DFT results

Crystal; Symmetry; Case; Functional; Heat of formation [eV/atom]
Y2IrO5; P-1; -; DFT-r2SCAN; -2.74
Pm-U-Sn compound PmUSn3; P4/mmm, tetragonal; -; DFT-r2SCAN; -0.39
cesium potassium copper fluoride CsKCu4F12; I-4m2, tetragonal; -; DFT-r2SCAN; -2.11
K-Al-Bi compound K3Al2Bi3; Cmcm, orthorhombic; NSP calculation; DFT-r2SCAN; -0.36
barium iridium oxide Ba4IrO7; C2, monoclinic; -; DFT-r2SCAN; -2.35
Li3Fe2O5; C2/c; -; r2SCAN+U; -1.86
tantalum rhodium antimonide TaRh6Sb; P4/mmm, tetragonal; -; DFT-r2SCAN; -0.46
yttrium ruthenium oxide Y2RuO6; P-3m1, trigonal; -; DFT-r2SCAN; -2.46